Calculations on Zr2Cr3Ru in Cmcm with r2SCAN meta-GGA yield a formation energy of -0.10 eV/atom. Calculations on AgAu$_3$Sn$_3$ in R$\bar{3}$ with r2SCAN meta-GGA yield a volume of 23.7 Å³/atom. Calculations on Ho(CH$_3$ON)$_2$(HCO$_2$)$_3$ in C2 with r2SCAN meta-GGA yield an elastic constant (C44) of 13.6 GPa, an elastic constant (C55) of 11.9 GPa, an elastic constant (C66) of 24.2 GPa, an elastic constant (C15) of 0.9 GPa, an elastic constant (C25) of -0.7 GPa and an elastic constant (C35) of -2.3 GPa. With r2SCAN meta-GGA, we obtain for Y$_2$Cr$_4$Ga$_3$C$_3$ in C2/c a shear modulus of 96.5 GPa, a Young's modulus of 231 GPa, a Poisson ratio of 0.20, a density of 6.43 g/cm³, a hydrostatic bulk modulus of 127 GPa and a universal anisotropy index of 0.04. Calculations on Zr$_4$Cr$_4$MnFe$_3$ in Amm2 with r2SCAN meta-GGA yield a formation energy of 0.01 eV/atom. Calculations on SrSnO$_3$ in P2$_1$/c with r2SCAN meta-GGA yield a hole mass (at 9° from a) of 2.6 m_e, a hole mass (at 9° from the normal to the ab plane) of 5.9 m_e and a hole mass (along b) of 5.9 m_e. Calculations on schafarzikite-type ZnSb$_2$O$_4$ with r2SCAN meta-GGA yield a gap slope with pressure of -56.8 meV/GPa, a computed gap slope with log volume of 2.98 eV, a computed least direct gap slope with log volume of 3.43 eV and a hydrostatic bulk modulus of 52.5 GPa. With r2SCAN meta-GGA, we obtain for Ba$_3$Ce$_2$PuO$_9$ in P$\bar{3}$m1 a magnetisation of 0.18 T. Calculations on CuAs2O4 in P42/mbc with r2SCAN meta-GGA yield a bulk modulus of 35 GPa. With HSE06 hybrid DFT, we obtain for C5H9N3 in P212121 a computed band gap of 5.11 eV. Calculations on RaCuP$_2$O$_7$ in P$\bar{1}$ with r2SCAN shifted to the HSE06 gap yield a refractive index at 589 nm (along b) of 1.64, a refractive index at 589 nm (nearly perpendicular to the ab plane) of 1.69 and a refractive index at 589 nm (perpendicular to the bc plane) of 1.75. With r2SCAN meta-GGA, we obtain for La$_2$Au$_4$Al$_3$Sn in P$\bar{4}$m2 a states at Fermi level with spin-orbit coupling of 0.45 per eV per atom. With r2SCAN+rVV10, we obtain for SrRhGe in P4/nmm a reflectance (450 nm) of 33 %, a reflectance (550 nm) of 42 %, a reflectance (633 nm) of 54 % and a reflectance (650 nm) of 55 %. Calculations on KThBr$_5$ in Cmcm with r2SCAN+rVV10 yield an electron effective mass of 33.00 m_e. With r2SCAN meta-GGA, we obtain for La$_2$RuAu in Amm2 a volume of 25.7 Å³/atom. Calculations on La$_3$Au$_4$Zn$_7$ in C2/m with r2SCAN meta-GGA yield a shear modulus of 27.5 GPa, a Young's modulus of 74.7 GPa, a Poisson ratio of 0.36, a density of 9.83 g/cm³, a hydrostatic bulk modulus of 86.5 GPa and a universal anisotropy index of 0.52. Calculations on Rb2LiPBr6 in Fm-3m, cubic with HSE06 hybrid DFT yield a computed least direct gap of 3.11 eV and a computed band gap with spin-orbit coupling of 2.55 eV. With r2SCAN meta-GGA, we obtain for ScZn12 in I4/mmm an absorption of a small sphere in water (400 to 700 nm) of 7.9 μm²/μm³ and an absorption of a small sphere in water (700 to 1350 nm) of 4.1 μm²/μm³. Calculations on NaGeAs$_3$ in P2$_1$/m with r2SCAN+rVV10 yield a mean Bader basin volume (Na) of 9.9 Å³, a mean Bader basin volume (Ge) of 26.2 Å³ and a mean Bader basin volume (As) of 28.2 Å³. Calculations on La$_2$PtAs in Cmcm with r2SCAN+rVV10 yield a bulk modulus of 78 GPa. With r2SCAN+U, we obtain for AgCoF$_5$ in C2/c an electrons per atom (filled shells, Ag 4d) of 9.3, a band centre from the valence band top (filled shells, Ag 4d) of -2.26 eV, an electrons per atom (filled shells, Co 3d) of 6.6, a band centre from the valence band top (filled shells, Co 3d) of -5.03 eV, an electrons per atom (filled shells, F 2p) of 5.7 and a band centre from the valence band top (filled shells, F 2p) of -3.17 eV. With r2SCAN meta-GGA, we obtain for NaBS$_4$O$_{14}$ in P2$_1$/c a hole mass (along [101]) of 19 m_e and a hole mass (along b) of 40 m_e. Calculations on RbAg2AsS4 in I222 with r2SCAN+rVV10 yield an energy above hull of 0.0 meV/atom, a cohesive energy of 3.28 eV/atom and a density of 4.36 g/cm³. Calculations on Ca2Sb in I4/mmm with r2SCAN + spin-orbit coupling yield a valence spin splitting of 0.00 meV, a valence spin splitting coefficient α of 0.00 eV Å, a conduction spin splitting of 0.00 meV and a conduction spin splitting coefficient α of 0.00 eV Å.